Calculated properties

| Formula | Space group | Case | Method | Lattice thermal conductivity along the a axis [W/m·K] | κ_L,b [W/m·K] | Lattice thermal conductivity κ_l in the c direction [W/m·K] |
|---|---|---|---|---|---|---|
| RbLiCe2S4 | Cmcm | calculated at 300 K | r²SCAN+rVV10 | 3.9 | 2.0 | 2.2 |